DFT results

Hf2CN4 (P-3m1) / r²SCAN / computed minimum direct energy gap 3.084 eV
HfO4V2 (No. 74) / MACE-MPA-0 (machine-learned potential) / cell volume per atom 10.9 Å^3/atom
ordered InTe0.5Se0.5 (No. 8), under uniaxial strain of +2% in the [010] direction / GLLB-SC / computed minimum direct energy gap 1.289 eV
AlPtSr2 (No. 160) / r²SCAN / near-Fermi-level density of states (DOS, window half-width ≈ 0.2 eV) 0.771 states/eV per atom / mean Fermi velocity ⟨v_F⟩ 4.499 10⁵ m/s